{"compound": "Sr₃Au₂Sn", "space_group": "P4/mmm", "method": "r2SCAN meta-GGA", "spectral reflectance R(λ) at 450 nm [%]": 35, "spectral reflectance R(λ) at 550 nm [%]": 52, "spectral reflectance R(λ) at 633 nm [%]": 64, "spectral reflectance R(λ) at 650 nm [%]": 65}